Computed values

We ran r²SCAN on CdAlGaSe4 (I-4) and found that its highest zone-centre vibration of the computed cell is 364.1 cm⁻¹ and its energy of mixing from CdGa2Se4 and CdAl2Se4 in the I-4 structure is 0.959 meV/atom.

We ran GGA-PBEsol on a (010) slab of ordered Sn₀.₂Ge₀.₈Se₀.₄Te₀.₆ (Cm) (6.2 Å slab) and found that its surface energy is 0.43 J/m².

We ran GGA-PBEsol on the point defect V_O⁰ in monoclinic HNaO (P2₁/m) (periodic cell with 24 atoms) and found that its mean outward shift of the defect site's first shell of neighbours is -0.769 Å and its largest shift of a host atom is 0.769 Å.

We ran optB88-vdW on a sheet of PtS2 (P-3m1) (2 layers) and found that its cleavage energy is 0.47 J/m².

When a sheet of FeS (P4/nmm) (3 layers) is calculated with rev-vdW-DF2 (remark: doubtful), the density of states within about 0.2 eV of the Fermi level is 0.522 states/eV per atom.

When ordered PbCdSnTe₀.₅Se₂.₅ (Cm) is calculated with GGA-PBEsol, the energy of formation is -0.44 eV per atom.

We ran r²SCAN on a (0001) slab of As₂Cd₂Eu (P-3m1) (14.2 Å slab) (remark: doubtful) and found that its work function is 3.26 eV.

When a (110) slab of CsCl-type CoSi (Pm-3m) (17.7 Å slab) is calculated with GGA-PBEsol, the density of states within about 0.2 eV of the Fermi level is 0.722 states/eV per atom, the spin polarisation near the Fermi level is -31.26 % and the largest spin moment on one atom is 0.594 μB.

We ran GGA-PBEsol on the point defect Hf_Nb⁰ in Hf₂N₅NbTi₂ (R3m) (periodic cell with 40 atoms) and found that its density of states within about 0.4 eV of the Fermi level is 0.361 states/eV per atom.

We ran GGA-PBE on a (110) slab of beta-Sn (10.5 Å slab) and found that its mean distance to the nearest neighbour is 3.007 Å, its distance between the film's outermost nuclei is 8.181 Å and its shortest distance between two atoms is 2.985 Å.

We ran r²SCAN on the (100) surface of YNi2B2C (I4/mmm) (7.0 Å film) and found that its work function is 4.10 eV.

We ran GGA-PBEsol on the (10-10) surface of HfTa2C3 (P-3m1) (11.0 Å film) and found that its density of states within about 0.2 eV of the Fermi level is 0.286 states/eV per atom.

We ran GGA-PBE on AsGa₂N (P3m1) and found that its lattice constant a is 3.629 Å, its lattice constant c is 6.099 Å, its density is 5.451 g/cm³, its mean distance to the nearest neighbour is 2.118 Å and its shortest distance between two atoms is 1.971 Å.

When a (001) slab of rock-salt AsLa (Fm-3m) (15.5 Å slab) is calculated with GGA-PBE (remark: doubtful), the density of states within about 0.2 eV of the Fermi level is 0.064 states/eV per atom.

When AgIr (P4/mmm) is calculated with GGA-PBE (remark: doubtful), the density of states within about 0.4 eV of the Fermi level is 1.235 states/eV per atom, the resistivity times mean free path, ρλ (mean over directions) is 6.016 10⁻¹⁶ Ω m², the resistivity times mean free path, ρλ (in the basal plane) is 4.828 10⁻¹⁶ Ω m² and the resistivity times mean free path, ρλ (along c) is 11.85 10⁻¹⁶ Ω m².

In experiments on bulk Bi2O3 (β, tetragonal, P-421c), the band gap is 2.58 eV. We ran rSCAN on the (010) surface of α-Bi2O3 (P21/c) (16.2 Å film) and found that its theoretical smallest direct gap is 2.687 eV.